First-principles data

At the r²SCAN+rVV10 level, MnGeAsO (P4/nmm) shows a bulk resistivity times mean free path along the axis where the product is largest of 346 ×10⁻¹⁶ Ω m².
At the r²SCAN level, SrAuGa (Imm2) shows a bulk resistivity times mean free path along the axis where the product is largest of 51.1 ×10⁻¹⁶ Ω m².
At the r²SCAN level, Y2Zn3Ga (Pmm2) shows a bulk resistivity times mean free path along the axis where the product is largest of 19.7 ×10⁻¹⁶ Ω m².
According to r²SCAN, Al5 Co6 Nb1 (Cmmm, no. 65) has a bulk resistivity times mean free path along the axis where the product is largest of 79.5 ×10⁻¹⁶ Ω m².